Calculations on Cd4Mg2SeS5 (space group #156) with PBEsol yield a bulk modulus of 58 GPa.
Calculations on tetrataenite (NiFe) (uniaxially strained by -0.75% along [001]) with EAM (force field) yield an energy relative to the unstrained cell of 0.190 meV/atom and a uniaxial stress, positive in tension of -0.765 GPa.
With PBEsol, we obtain for In2GaAlO6 (space group #8) (uniaxially strained by -1% along [010]) a hole mass (harmonic mean over directions) of 2.696 m_e, an energy relative to the unstrained cell of 0.928 meV/atom and a uniaxial stress, positive in tension of -2.332 GPa.
Calculations on Ca2Mn2CuO5 (space group #65) with PBE+U yield a volume of 13.0 Å³ per atom.
Calculations on Nb3Mo3PtAl (space group #146) (+2% strain along the [0001] axis, no transverse cell relaxation) with PBE yield a mean distance to the nearest neighbour of 2.612 Å, a shortest distance from Mo to its first shell of neighbours of 2.539 Å and a longest distance from Mo to its first shell of neighbours of 3.176 Å.
Calculations on Ti2CN (space group #123) (uniaxially strained by +0.8% along [100]) with PBEsol (remark: without LO-TO splitting) yield a top optical phonon of 616 cm⁻¹.
Calculations on WSSe (space group #187) (biaxially strained by +0.8% in the (0001) plane) with PBE+D3(BJ) yield a strain normal to the (0001) plane of -0.271 %.
Calculations on Mo3WS8 (space group #44) with PET-OMat-S+D3(BJ) (machine-learned potential) yield a bulk modulus of 59 GPa.
Calculations on CoPt2NiAl4 (space group #6) with MS2 yield a density of states within about 0.2 eV of the Fermi level of 0.291 states/eV per atom.
With MACE-MPA-0 (machine-learned potential), we obtain for Fe15Co (space group #221) (uniaxially strained by +2% along [001]) an energy relative to the unstrained cell of 2.523 meV/atom and a uniaxial stress, positive in tension of 3.321 GPa.
Calculations on CsCl-type ZrRh with PBE yield an energy of formation of -0.76 eV per atom.
Calculations on TaNbP2 (space group #25) with LDA yield an energy of formation of -1.07 eV per atom.
With LDA, we obtain for HfTiI8 (space group #5) a hole mass (harmonic mean over directions) of 0.588 m_e.
Calculations on GaAlAs2 (space group #156) (biaxially strained by +1.2% in the (0001) plane) with revPBE+SOC yield a mean electron mass of 0.12 electron masses.
Calculations on Ti2AlN (space group P63/mmc) (-0.5% biaxial strain in the (10-10) plane) with SevenNet-0 (machine-learned potential) yield an energy relative to the unstrained cell of 0.457 meV/atom and a mean in-plane stress, positive in tension of -1.114 GPa.
With r2SCAN, we obtain for TaW3Mo3 (space group #8) a density of states within about 0.2 eV of the Fermi level of 0.409 states/eV per atom.
With revTPSS, we obtain for TiTaAl4 (space group #38) a density of states within about 0.2 eV of the Fermi level of 0.414 states/eV per atom.
With SevenNet-0 (machine-learned potential), we obtain for CuTaCo2 (space group #123) an energy of formation of -0.06 eV per atom.
With PBEsol, we obtain for barium yttrium tantalate (Ba2YTaO6) (space group #123) (uniaxially strained by -2% along [110]) a volume of 14.8 Å³ per atom.
Calculations on GeSi2N4 (space group #9) (biaxially strained by -1.5% in the (001) plane) with PBEsol yield a longest distance from Ge to its first shell of neighbours of 1.833 Å and a strain normal to the (001) plane of 0.921 %.
With PBEsol0, we obtain for orthorhombic perovskite potassium metaniobate (initial structure: Pm) a computed band gap of 4.17 eV.
With r2SCAN+rVV10, we obtain for C15 ZrV2 a density of states within about 0.2 eV of the Fermi level of 2.016 states/eV per atom.
Calculations on Sn4SiGe3N8 (space group #1) with PBEsol (remark: doubtful: it includes the strain energy of another functional's geometry) yield an energy of formation of -0.21 eV per atom.
With rev-vdW-DF2, we obtain for Al4B2N3P3 (space group #156) a density of 2.950 g/cm³, a mean distance to the nearest neighbour of 1.963 Å, a lattice constant a of 3.020 Å, a lattice constant c of 18.85 Å and a mean distance from the P site to its first shell of neighbours of 2.100 Å.